DFT results

A neutral In antisite on the Al site (In_Al) in In3AlP2Sb2 (Fmm2, orthorhombic) (32-atom supercell, referenced to the pure elements) was studied in r2SCAN+rVV10, where its formation enthalpy equals 0.45 eV. Within DFT-LDA, a neutral C vacancy in Al2C (P63/mmc) (54-atom cell, C-rich) (remark: doubtful: it includes the strain energy of another functional's geometry) is found to have a formation enthalpy of 2.04 eV. Neutral C at an interstitial site (C_i) in Ru-Co-Al compound Ru2CoAl3 (P4/nmm, tetragonal) (24-atom supercell, referenced to the pure elements) was studied in GAM (remark: doubtful: it includes the strain energy of another functional's geometry), where its formation enthalpy equals 2.80 eV. Within GGA-PBEsol, neutral H at an interstitial site (H_i) in tantalum vanadium chromium carbide Ta4VCrC4 (R-3m, rhombohedral) (40-atom supercell, referenced to the pure elements) is found to have a formation enthalpy of -0.13 eV.